First-principles data

Q: What does r2SCAN ΔSCF give for an Al-for-Hf substitution complexed with a vacant O site in monoclinic hafnium(IV) oxide [P2<sub>1</sub>/c, monoclinic] (charge -1, on the O site with 4 Hf at 2.14 to 2.25 Å, atom: Al with 5 O at 1.85 to 2.05 Å, part of the defect) (remark: such values missed their lab check, which had only other elements)?
A: The Al 2p BE shift referenced to the aluminum-on-hafnium defect with charge -1 is -0.30 eV, the Al 2p initial-state CLS vs. Al_Hf (q = -1) is -0.11 eV and the final-state component of the Al 2p CLS (vs. Al_Hf with q = -1) is -0.19 eV.

Task: estimate the PBEsol ΔSCF on HSE06 geometries result for an Al atom (bonded to 1 H at 1.66 Å and 5 O at 1.84 to 2.23 Å; bonded to the added H; 2.0 Å into the amorphous Al2O3 from the interface) at interstitial H (charge -1; 1.5 Å into the amorphous Al2O3 from the interface) in a stack of amorphous SiO<sub>2</sub> capped with amorphous Al<sub>2</sub>O<sub>3</sub> (remark: atoms' shifts narrowly missed their lab check; one small model of the interface; the frozen core made Al's shifts 12% off in test molecules).
Answer: Al 2p chemical shift from the average binding energy in the bulk-like region of the amorphous Al<sub>2</sub>O<sub>3</sub> in the absence of the defect -0.58 eV, initial-state contribution to the Al 2p core-level shift relative to the mean line position inside defect-free amorphous Al<sub>2</sub>O<sub>3</sub> -0.42 eV and final-state shift ΔE<sub>FS</sub>(Al 2p) vs. the mean line inside a-Al<sub>2</sub>O<sub>3</sub> without the defect -0.16 eV